Computed values

w-BN [P63mc], +2.4% uniaxial strain along [1-100], other dimensions held by HSE06+BSE -> lowest direct exciton binding energy 0.404 eV, refractive index at 589 nm including excitonic effects 2.201 [measured: unstrained BN (hBN, P63/mmc): exciton binding energy 149 meV (single crystal, optical absorption and cathodoluminescence); unstrained BN (phase not stated): refractive index 2.117 (at 589 nm, cation coordination 4, mean if anisotropic)]
Ca3Al2GaSi2TaO14 [C2] by HSE06+BSE -> lowest direct exciton binding energy 1.453 eV, energy of the lowest optically active exciton 4.867 eV, refractive index at 589 nm including excitonic effects 1.863
KRbNaInF6 [F-43m] by HSE06+BSE -> lowest direct exciton binding energy 2.159 eV, energy of the lowest optically active exciton 5.974 eV, refractive index at 589 nm including excitonic effects 1.501
Sr2Na2AsPO8 [Amm2] by HSE06+BSE -> lowest direct exciton binding energy 1.381 eV, energy of the lowest optically active exciton 4.413 eV, refractive index at 589 nm including excitonic effects 1.714
H2P2ZrO6 [P-3m1] by HSE06+BSE -> lowest direct exciton binding energy 1.160 eV, energy of the lowest optically active exciton 5.510 eV, refractive index at 589 nm including excitonic effects 1.806
Na2SnO3 [C2/c] by HSE06+BSE -> lowest direct exciton binding energy 0.870 eV, energy of the lowest optically active exciton 2.809 eV, refractive index at 589 nm including excitonic effects 1.895
Li2TeF6 [P-31m] by HSE06+BSE -> lowest direct exciton binding energy 1.593 eV, energy of the lowest optically active exciton 3.997 eV, refractive index at 589 nm including excitonic effects 1.770
CsCl [P6_3/mmc] by HSE06+BSE -> lowest direct exciton binding energy 1.010 eV, energy of the lowest optically active exciton 5.093 eV, refractive index at 589 nm including excitonic effects 1.702 [measured: CsCl (Pm-3m): refractive index 1.64 (at 589.3 nm)]